First-principles data

r²SCAN predicts that Na2Li2HfO4 (C2/m) has a volume of 11.9 Å3/atom.
HSE gives SnCSi (Imm2) (ε_biax = +2.4% in the (001) plane, all other strains zero) a density of states within about 0.2 eV of the Fermi energy of 0.103 states/eV per atom, an energy relative to the unstrained structure of 15.11 meV/atom and an average in-plane normal stress (+ tensile, − compressive) of 5.590 GPa.